crystal, system, method, remark, "E_slab+ads − E_slab − E_ads,free [eV]"
Zr(NEt2)4 adsorbed on α-cristobalite SiO2(101) with 4.9 single silanols per nm², "coverage 0.61 per nm², intact", ωB97M-V//r²SCAN+rVV10, "the same calculation in r2SCAN+rVV10 missed its lab check; at best metastable, as a reacted form is lower in r2SCAN+rVV10", -1.24
"SiMe3(NHSiMe3) adsorbed on bare Si(100), with buckled dimers (p(2×2))", "coverage 0.85 per nm², intact", RPBE-D3//r²SCAN+rVV10, "the same calculation in r2SCAN+rVV10 missed its lab check; at best metastable, as a reacted form is lower in r2SCAN+rVV10", -0.81
fluorinated m-HfO2(-111) (18.3 F/nm²) with adsorbed C2H2, "coverage 0.76 per nm², intact", rev-vdW-DF2//r²SCAN+rVV10, "not checked against measurements; the surface is metastable, as it has a lower form", -0.27
RuCp2 adsorbed on bare α-Al2O3(0001), "coverage 0.73 per nm², intact", RPA@PBEsol//r²SCAN+rVV10, not checked against measurements, -1.06